Calculated properties

| formula | symmetry | method | remark | energy at which direct absorption first reaches 1 per micrometre [eV] | calculated absorption edge offset above Eg [eV] | energy at which direct absorption first reaches 10 per micrometre [eV] | direct absorption coefficient at 589 nm [per μm] | η_max of an ideal 0.5 μm thick solar cell (direct transitions only) [%] |
|---|---|---|---|---|---|---|---|---|
| DyPSeS3 | P-1, No. 2 | r2SCAN+rVV10 shifted to the HSE06 gap | 4f levels left out | 2.97 | 0.30 | 3.75 | 0.00 | 4.1 |
| BaMgZnV2O8 | Iba2, No. 45 | r2SCAN shifted to the HSE06 gap | - | 4.87 | 0.07 | 5.09 | 0.00 | 0.0 |
| RbHg2GaF8 | P-1, No. 2 | r2SCAN shifted to the HSE06 gap | - | 4.33 | 0.28 | 5.85 | 0.00 | 0.0 |
| Rb4SrCl6 | R-3c, No. 167 | r2SCAN+rVV10 shifted to the HSE06 gap | - | 6.43 | 0.03 | 7.36 | 0.00 | 0.0 |
| calcium zincate (CaZn2(OH)6·2H2O) | - | r2SCAN shifted to the HSE06 gap | - | 5.50 | 0.04 | 6.55 | 0.00 | 0.0 |
| Cs2VO(P2O7) | Pnma, No. 62 | r2SCAN+U shifted to the HSE06 gap | - | 4.52 | 0.12 | 6.86 | 0.00 | 0.0 |
| Tutton salt Cs2Cu(SO4)2·6H2O | - | r2SCAN shifted to the HSE06 gap | - | 5.72 | 1.14 | 9.79 | 0.00 | 0.0 |
| Li4SnVO6 | C2 | r2SCAN+U shifted to the HSE06 gap | - | 3.03 | 0.11 | 3.14 | 0.00 | 3.0 |
| GaCl3 | C2/m | r2SCAN+rVV10 shifted to the HSE06 gap | - | 5.67 | 0.05 | 6.17 | 0.00 | 0.0 |
| KNiIrBr6 | P312, No. 149 | r2SCAN+U+rVV10 shifted to the HSE06 gap | - | 3.25 | 0.12 | 3.57 | 0.00 | 2.4 |
| NiTa2O6 | Pbcn, No. 60 | r2SCAN+U shifted to the HSE06 gap | - | 5.06 | 0.39 | 5.29 | 0.00 | 0.0 |
| Na3RhF6 | P21/c | r2SCAN shifted to the HSE06 gap | - | 4.77 | 0.09 | 7.92 | 0.00 | 0.0 |
| C15H18ClNO | P-1, No. 2 | r2SCAN+rVV10 shifted to the HSE06 gap | - | 4.89 | 0.02 | 4.95 | 0.00 | 0.0 |
| CsK4I5 | Immm | r2SCAN+rVV10 shifted to the HSE06 gap | - | 4.96 | 0.03 | 5.66 | 0.00 | 0.0 |
| CN | Pnnm, No. 58 | r2SCAN shifted to the HSE06 gap | - | 6.18 | 0.97 | 6.57 | 0.00 | 0.0 |
| MnHfTaO6 | P42nm | r2SCAN+U shifted to the HSE06 gap | - | 2.83 | 0.05 | 4.27 | 0.00 | 3.8 |